{"compound": "LiMgSc₈Cd₂Zn₄", "space_group": "P2/m", "method": "MACE-MPA-0 (machine-learned potential)", "ΔE_f [eV atom⁻¹]": -0.23}
{"compound": "Fe₂Ga₂Te₅", "space_group": "P-3m1", "method": "r2SCAN+rVV10", "remark": "not the ground state", "ΔE_f [eV atom⁻¹]": -0.12}
{"compound": "C₄H₅N₃O₂", "space_group": "P1", "method": "HSE06+D3", "maximum first-shell bond length around nitrogen [Å]": 1.450}
{"compound": "Cd3STe2", "space_group": "Imm2", "system": "-1% biaxial strain in the (001) plane", "method": "r2SCAN", "calculated lowest direct bandgap [eV]": 0.962}
{"compound": "C₄H₅N₃O₅", "space_group": "P-1", "system": "+1.5% (001) biaxial strain, out-of-plane dimension fixed", "method": "rVV10", "total energy per atom referenced to zero strain [meV per atom]": 0.769, "mean in-plane normal stress in the tension-positive convention [GPa]": 0.824}
{"compound": "Mn₂Pd₃Ni₃", "space_group": "Pmmm", "method": "SevenNet-l3i5 (machine-learned potential)", "wavenumber of the lowest-lying optical phonon at the Brillouin zone centre (negative if imaginary) [cm-1]": 92.53}
{"compound": "Zr₄GaCdC₂", "space_group": "P-6m2", "method": "RPA@r2SCAN", "ΔE_f [eV atom⁻¹]": -0.72}
{"compound": "Fe₄Co₄SiGe₃", "space_group": "Cc", "method": "PBEsol", "average DOS within approximately ±0.4 eV of the Fermi level [states/eV per atom]": 1.034, "degree of spin polarisation around E_F [%]": -43.35, "max. atomic spin moment m_s [Bohr magnetons]": 2.159, "ΔE relative to the Pm configuration [meV per atom]": -1.053}
{"compound": "EuPtGe₃", "space_group": "I4mm", "system": "+2.25% shear, axes [100] and [001]", "method": "PBEsol", "average DOS within approximately ±0.2 eV of the Fermi level [states/eV per atom]": 0.786, "degree of spin polarisation around E_F [%]": 59.04, "max. atomic spin moment m_s [Bohr magnetons]": 6.517, "total energy per atom referenced to zero strain [meV per atom]": 1.148, "stress in shear [GPa]": 0.826}
{"compound": "Zr3Ge", "space_group": "Pm-3n", "method": "PBEsol", "calculated density [g/cm³]": 7.260, "mean distance to the closest neighbouring atom [Å]": 2.785, "a-axis length [Å]": 5.411, "mean distance between the zirconium site and the 14 closest atoms [Å]": 3.144}
{"compound": "Y₂Ga₄ScAlN₈", "space_group": "Amm2", "system": "-1% axial strain in the [001] direction", "method": "PBEsol", "volume [Å^3/atom]": 13.0}
{"compound": "Pd4Cu2InGa", "space_group": "I4/mmm", "method": "HSE06", "remark": "doubtful: it includes the strain energy of another functional's geometry", "ΔE_f [eV atom⁻¹]": -0.58}
{"compound": "Cu₃Al₅", "space_group": "C2/m", "system": "at 16 GPa", "method": "r2SCAN", "calculated band gap E_g [eV]": 0.00}
{"compound": "Y₃AlTe₆", "space_group": "R-3", "system": "at 4 GPa", "method": "r2SCAN", "volume [Å^3/atom]": 29.9}
{"compound": "Sn4SO7", "space_group": "R3", "method": "r2SCAN", "calculated lowest direct bandgap [eV]": 0.924}
{"compound": "BeHg3S4", "space_group": "P-43m", "system": "at 1 GPa", "method": "DSH", "calculated lowest direct bandgap [eV]": 1.617, "50th-percentile optical transition energy [eV]": 5.719}